With r²SCAN, we obtain for Si on Hf's site near the interface of monoclinic HfO2(001) on amorphous SiO2 (in monoclinic HfO₂, 0.4 Å from interface 2, at a 7-O coordinated site) (remark: one site in one model; a metastable level in HSE06; includes a wider rearrangement of the stack; not converged with the cell's size; the same calculation in HSE06 missed its lab check) an E(-1/-2) − E_v, m-HfO₂ of 4.38 eV.